DFT results

| formula | space group | theory | remark | result |
|---|---|---|---|---|
| PbNi3O6 | R3 | r²SCAN+U | - | largest atomic moment 1.69 μB; magnetisation 0.00 T; lead of parallel spins over the best other order -2 meV per magnetic atom |
| NiSnS2Br2 | R-3m | r²SCAN+rVV10 | the magnetic order is undecided | largest atomic moment 1.53 μB; magnetisation 0.17 T; lead of parallel spins over the best other order 0.0 meV per magnetic atom |
| orthorhombic Ca<sub>6</sub>GeNiY<sub>2</sub> | #38 | DFT (r2SCAN) | - | largest atomic moment 0.06 μB; magnetisation 0.03 T; size of the spin polarisation at Fermi level 12 % |
| tetragonal CoNaO<sub>2</sub> | #122 | r²SCAN+U | - | largest atomic moment 2.75 μB; magnetisation 0.00 T; lead of parallel spins over the best other order -181 meV per magnetic atom |
| orthorhombic Ca<sub>2</sub>F<sub>2</sub>MnSb<sub>2</sub>Zn | #49 | DFT (r2SCAN) | - | largest atomic moment 4.00 μB; magnetisation 0.00 T; lead of parallel spins over the best other order -279 meV per magnetic atom |
| La2Cl3 | I4/mmm | r²SCAN+rVV10 | the magnetic order is undecided | largest atomic moment 0.16 μB; magnetisation 0.07 T; size of the spin polarisation at Fermi level 35 %; lead of parallel spins over the best other order 39 meV per magnetic atom |
| hexagonal AlScZr | #194 | DFT (r2SCAN) | - | largest atomic moment 0.57 μB; magnetisation 0.00 T; size of the spin polarisation at Fermi level 0.0 %; lead of parallel spins over the best other order -31 meV per magnetic atom |
| monoclinic Co<sub>2</sub>LiO<sub>4</sub> | #10 | r²SCAN+U | - | largest atomic moment 1.02 μB; magnetisation 0.00 T; lead of parallel spins over the best other order -19 meV per magnetic atom |
| CrOsAs4 | P2/m | DFT (r2SCAN) | - | largest atomic moment 2.48 μB; magnetisation 0.00 T; lead of parallel spins over the best other order -213 meV per magnetic atom |
| rhombohedral AgIMnO<sub>6</sub> | #146 | r²SCAN+U | the magnetic order is undecided | largest atomic moment 2.65 μB; magnetisation 0.29 T; lead of parallel spins over the best other order 0.1 meV per magnetic atom |
| tetragonal BCeNNi | #129 | DFT (r2SCAN) | the magnetic order is undecided | largest atomic moment 0.43 μB; magnetisation 0.00 T; size of the spin polarisation at Fermi level 0.0 %; lead of parallel spins over the best other order -1 meV per magnetic atom |
| tetragonal Cl<sub>2</sub>LiO<sub>2</sub>Os | #119 | DFT (r2SCAN) | the magnetic order is undecided | largest atomic moment 0.05 μB; magnetisation 0.02 T; size of the spin polarisation at Fermi level 1 %; lead of parallel spins over the best other order 0.0 meV per magnetic atom |